additional O atom in a-Ru₅₀Ta₅₀, single cell, highest saddle point on the lowest-barrier percolation path, Ta neighbors at 2.00, 2.00 and 2.02 Å, no ZPE correction by PBEsol on rescaled r²SCAN geometries (remark: not checked against measurements; for H in metallic glasses such barriers are mostly above the measured ones; a learned potential made the glass) => activation energy of permeation (per atom, from triplet O2 gas) -1.93 eV, activation energy of diffusion 1.38 eV
additional O atom in a-Ta₅₀N₃₂O₁₈, single cell, highest saddle point on the lowest-barrier percolation path, Ta neighbors at 1.99, 2.02 and 2.08 Å, no ZPE correction by PBEsol on rescaled r²SCAN geometries (remark: not checked against measurements; exchange with the host's own atoms wasn't searched, and may be easier; for H in metallic glasses such barriers are mostly above the measured ones; a learned potential made the glass) => activation energy of permeation (per atom, from triplet O2 gas) -1.39 eV, activation energy of diffusion 2.93 eV
additional C atom in a-Ru₅₀Ta₅₀, in one cell, at the highest saddle of the easiest endless path, with nearby atoms Ru 1.92, Ru 2.05, Ta 2.07, Ta 2.16 Å away, without zero-point energy by PBEsol on rescaled r²SCAN geometries (remark: not checked against measurements; for H in metallic glasses such barriers are mostly above the measured ones; a learned potential made the glass) => activation energy of permeation (per atom, from diamond) 1.16 eV, activation energy of diffusion 2.07 eV
additional F atom in a-Ru₅₀Ta₅₀, in one cell, at the highest saddle of the easiest endless path, with nearby atoms Ta 2.09, Ta 2.18, Ta 2.18, Ru 2.20 Å away, without zero-point energy by PBEsol on rescaled r²SCAN geometries (remark: not checked against measurements; for H in metallic glasses such barriers are mostly above the measured ones; a learned potential made the glass) => activation energy of permeation (per atom, from F2 gas) -0.03 eV, activation energy of diffusion 1.69 eV